Simulation summary

When Bi_Se in HfSSe (P3m1, no. 156) (25% Bi doping) is calculated with PBE+D3(BJ), the a is 3.600 Å, the cell length c is 6.237 Å, the average nearest-neighbor distance at the 3-coordinate dopant site is 3.044 Å and the change in average atomic volume is 2.162 %.

When a (0001)-oriented NiFe₂ surface (P-3m1, no. 164) (film thickness 12.1 Å) is calculated with DFT (PBEsol), the magnetic moment is 2.0 μB/atom.